an O vacancy near the interface of orthorhombic Hf0.5Zr0.5O2(100) on amorphous SiO2, 0.6 Å into the amorphous SiO2 from interface 1, at a site bonded to 1 Hf + 1 Si by HSE (remark: one site in one model; one charge is only metastable; includes a wider rearrangement of the stack; not converged with the cell's size; this method missed its lab check) => defect charge transition energy (+2/+1) above the valence band edge of orthorhombic Hf₀.₅Zr₀.₅O₂ 5.61 eV, transition level below conduction band of orthorhombic Hf0.5Zr0.5O2 (+2/+1) -0.04 eV, trap energy E_T − E_V for the +2/+1 transition, with respect to the a-SiO₂ valence band 6.16 eV, separation between the amorphous SiO₂ conduction-band edge and the +2/+1 trap level, E_C − E_t 1.31 eV